{"formula": "Mn7ZnN2", "sg": "P4/mmm, tetragonal", "xc": "optB86b-vdW", "net spin moment [μ_B/atom]": 0.47}
{"formula": "Cd5OS4", "sg": "I-4, tetragonal", "xc": "r2SCAN+D4", "G [GPa]": 16, "Young modulus [GPa]": 46}
{"formula": "Cu8Ga7SbO16", "sg": "P1, triclinic", "xc": "HSE06", "calculated band gap [eV]": 1.76}
{"formula": "Ba2HfS4", "sg": "I4/mmm, tetragonal", "xc": "DD-r2SCANH with spin-orbit coupling", "offset of the lowest direct gap above the band gap computed with DD-r²SCANH [eV]": 0.07}